Computed values

According to r2SCAN+rVV10, amorphous Al0.57Y0.33Hf0.1O0.791N0.506 (remark: a learned potential made the glass) has a density of 4.638 g/cm³, a Young's modulus of 138 GPa, a mean coordination of the cations of 4.85, a mean bond length of 2.073 Å and a formation energy of -2.67 eV/atom.
According to r2SCAN+rVV10, amorphous Al56Mg29Sr15 oxynitride with 40% N (remark: a learned potential made the glass) has a density of 3.301 g/cm³, a Young's modulus of 138 GPa, a mean coordination of the cations of 4.52, a mean bond length of 2.078 Å and a formation energy of -2.31 eV/atom.
At the r2SCAN+rVV10 level, amorphous Si54B46 oxynitride with 39% N (remark: a learned potential made the glass) shows a density of 2.308 g/cm³, a Young's modulus of 93.1 GPa, a mean coordination of the cations of 3.51, a mean bond length of 1.573 Å and a formation energy of -1.99 eV/atom.
At the r2SCAN+rVV10 level, amorphous 50.4B2O3·49.6CaO (remark: a learned potential made the glass) shows a density of 2.601 g/cm³, a Young's modulus of 68.7 GPa, a mean coordination of the cations of 4.45, a mean bond length of 1.922 Å and a formation energy of -2.86 eV/atom.
According to r2SCAN+rVV10, amorphous 82SiO2·18BaO (remark: a learned potential made the glass) has a density of 2.967 g/cm³, a Young's modulus of 58.3 GPa, a mean coordination of the cations of 4.58, a mean bond length of 1.968 Å and a formation energy of -3.05 eV/atom.
According to r2SCAN+rVV10, amorphous 62Ta2O5·38Al2O3 (remark: a learned potential made the glass) has a density of 6.401 g/cm³, a Young's modulus of 105 GPa, a mean coordination of the cations of 5.22, a mean bond length of 1.906 Å and a formation energy of -3.08 eV/atom.
At the r2SCAN+rVV10 level, amorphous 38.9In2O3·33.3SnO2·27.8WO3 (remark: a learned potential made the glass) shows a density of 6.934 g/cm³, a Young's modulus of 100 GPa, a mean coordination of the cations of 5.78, a mean bond length of 2.085 Å and a formation energy of -1.90 eV/atom.
According to r2SCAN+rVV10, amorphous As46Te5Se29S20 (remark: a learned potential made the glass) has a density of 4.128 g/cm³, a Young's modulus of 16.2 GPa, a mean coordination of 2.46, a mean bond length of 2.408 Å and a formation energy of -0.0182 eV/atom.
According to r2SCAN+rVV10, amorphous Ge28Te72 (remark: a learned potential made the glass) has a density of 5.438 g/cm³, a Young's modulus of 20.8 GPa, a mean coordination of 2.65 and a formation energy of 0.0659 eV/atom.
At the r2SCAN+rVV10 level, amorphous Ga15Si13Sb41Te31 (remark: a learned potential made the glass) shows a density of 5.450 g/cm³, a Young's modulus of 32.0 GPa, a mean coordination of 3.17 and a formation energy of -0.00113 eV/atom.
At the r2SCAN+rVV10 level, amorphous 38.9Al2O3·54.2ZrO2·6.9TiO2 (remark: a learned potential made the glass) shows a density of 4.244 g/cm³, a Young's modulus of 135 GPa, a mean coordination of the cations of 5.38, a mean bond length of 1.967 Å and a formation energy of -3.39 eV/atom.
At the r2SCAN+rVV10 level, amorphous 71.7TiO2·21.4ZrO2·7Ta2O5 (remark: a learned potential made the glass) shows a density of 4.939 g/cm³, a Young's modulus of 123 GPa, a mean coordination of the cations of 5.90, a mean bond length of 1.995 Å and a formation energy of -3.33 eV/atom.
At the r2SCAN+rVV10 level, amorphous Ge21Te18S61 (remark: a learned potential made the glass) shows a density of 3.273 g/cm³, a Young's modulus of 14.7 GPa, a mean coordination of 2.45, a mean bond length of 2.299 Å and a formation energy of -0.141 eV/atom.
According to r2SCAN+rVV10, amorphous Ge23Se38S39 (remark: a learned potential made the glass) has a density of 3.282 g/cm³, a Young's modulus of 12.6 GPa, a mean coordination of 2.46, a mean bond length of 2.282 Å and a formation energy of -0.146 eV/atom.
According to r2SCAN+rVV10, amorphous Ag5Si11Te84 (remark: a learned potential made the glass) has a density of 5.535 g/cm³, a Young's modulus of 21.2 GPa, a mean coordination of 2.64, a mean bond length of 2.757 Å and a formation energy of 0.0781 eV/atom.
According to r2SCAN+rVV10, amorphous Si0.93Mg0.07O0.965N0.643 (remark: a learned potential made the glass) has a density of 2.645 g/cm³, a Young's modulus of 130 GPa, a mean coordination of the cations of 4.01, a mean bond length of 1.711 Å and a formation energy of -2.10 eV/atom.
At the r2SCAN+rVV10 level, amorphous Hf39Al32Zr29 oxide (remark: a learned potential made the glass) shows a density of 6.630 g/cm³, a Young's modulus of 141 GPa, a mean coordination of the cations of 5.87, a mean bond length of 2.042 Å and a formation energy of -3.55 eV/atom.
At the r2SCAN+rVV10 level, amorphous Hf0.91Al0.09O1.35N0.403 (remark: a learned potential made the glass) shows a density of 9.273 g/cm³, a Young's modulus of 146 GPa, a mean coordination of the cations of 5.97, a mean bond length of 2.100 Å and a formation energy of -3.18 eV/atom.
At the r2SCAN+rVV10 level, amorphous 52.8ZrO2·22.7Al2O3·24.5HfO2 (remark: a learned potential made the glass) shows a density of 5.701 g/cm³, a Young's modulus of 155 GPa, a mean coordination of the cations of 5.82, a mean bond length of 2.031 Å and a formation energy of -3.53 eV/atom.
At the r2SCAN+rVV10 level, amorphous 70.2ZrO2·25.1SiO2·4.7La2O3 (remark: a learned potential made the glass) shows a density of 4.877 g/cm³, a Young's modulus of 125 GPa, a mean coordination of the cations of 5.94, a mean bond length of 2.095 Å and a formation energy of -3.50 eV/atom.
According to r2SCAN+rVV10, amorphous Si36Se64 (remark: a learned potential made the glass) has a density of 3.205 g/cm³, a Young's modulus of 13.1 GPa, a mean coordination of 2.72, a mean bond length of 2.295 Å and a formation energy of -0.378 eV/atom.
According to r2SCAN+rVV10, amorphous Ga64In36 oxide (remark: a learned potential made the glass) has a density of 5.868 g/cm³, a Young's modulus of 116 GPa, a mean coordination of the cations of 4.92, a mean bond length of 1.993 Å and a formation energy of -1.93 eV/atom.
At the r2SCAN+rVV10 level, amorphous 56.3ZnO·19.8Ga2O3·24WO3 (remark: a learned potential made the glass) shows a density of 5.525 g/cm³, a Young's modulus of 68.3 GPa, a mean coordination of the cations of 4.42, a mean bond length of 1.917 Å and a formation energy of -1.90 eV/atom.
At the r2SCAN+rVV10 level, amorphous Si0.5Ca0.32Mg0.18O0.644N0.571 (remark: a learned potential made the glass) shows a density of 2.921 g/cm³, a Young's modulus of 115 GPa, a mean coordination of the cations of 4.70, a mean bond length of 2.053 Å and a formation energy of -2.24 eV/atom.
According to r2SCAN+rVV10, amorphous 58.8Y2O3·9.2Al2O3·16.8ZrO2·15.1HfO2 (remark: a learned potential made the glass) has a density of 5.427 g/cm³, a Young's modulus of 123 GPa, a mean coordination of the cations of 6.08, a mean bond length of 2.219 Å and a formation energy of -3.76 eV/atom.
At the r2SCAN+rVV10 level, amorphous HfO1.687N0.209 (remark: a learned potential made the glass) shows a density of 9.683 g/cm³, a Young's modulus of 159 GPa, a mean coordination of the cations of 6.31, a mean bond length of 2.117 Å and a formation energy of -3.49 eV/atom.
At the r2SCAN+rVV10 level, amorphous Ta60Hf21Si19 oxide (remark: a learned potential made the glass) shows a density of 6.755 g/cm³, a Young's modulus of 87.1 GPa, a mean coordination of the cations of 5.36, a mean bond length of 1.932 Å and a formation energy of -3.12 eV/atom.
According to r2SCAN+rVV10, amorphous Ge30S36Te34 (remark: a learned potential made the glass) has a density of 4.113 g/cm³, a Young's modulus of 19.5 GPa, a mean coordination of 2.64, a mean bond length of 2.430 Å and a formation energy of -0.125 eV/atom.
According to DFT (r2SCAN), amorphous Fe68Co10B6P16 (remark: a learned potential made the glass) has a density of 7.212 g/cm³, a mean coordination of 12.1, a mean bond length of 2.523 Å and a formation energy of -0.0864 eV/atom.
At the r2SCAN+rVV10 level, amorphous 62.9SiO2·14.3Al2O3·22.9ZnO (remark: a learned potential made the glass) shows a density of 2.809 g/cm³, a Young's modulus of 80.8 GPa, a mean coordination of the cations of 4.08, a mean bond length of 1.737 Å and a formation energy of -2.79 eV/atom.
At the r2SCAN+rVV10 level, amorphous Ga13Sb7S80 (remark: a learned potential made the glass) shows a density of 2.799 g/cm³, a Young's modulus of 18.8 GPa, a mean bond length of 2.244 Å and a formation energy of -0.176 eV/atom.
According to r2SCAN+rVV10, amorphous In17Se52S31 (remark: a learned potential made the glass) has a density of 4.153 g/cm³, a Young's modulus of 19.9 GPa, a mean coordination of 2.77, a mean bond length of 2.484 Å and a formation energy of -0.171 eV/atom.